DFT results

## monoclinic CN$_4$VZr$_4$ [Cm, monoclinic], Hf$_{\mathrm{Zr}}$ center (site 4 of 4), 1 in every 12 substituted
DFT (r2SCAN) results
density of electronic states g(E) within roughly 0.4 eV on either side of the Fermi level: 0.387 states/eV per atom

## orthorhombic C$_4$NZr$_5$ [Immm, orthorhombic], neutral V$_{\mathrm{Zr}}$ center (site 3 of 3), 30 atoms per supercell
OFR2 results
density of electronic states g(E) within roughly 0.4 eV on either side of the Fermi level: 0.226 states/eV per atom

## Hf4NbC2N3 [Cm], Cl substituting for C (site 1 of 2), 1 in 6
r2SCAN+SOC results
density of electronic states g(E) within roughly 0.4 eV on either side of the Fermi level: 0.311 states/eV per atom

## Ca3ZrTa3N8 [R-3m]
r2SCAN+SOC results
density of electronic states g(E) within roughly 0.4 eV on either side of the Fermi level: 0.150 states/eV per atom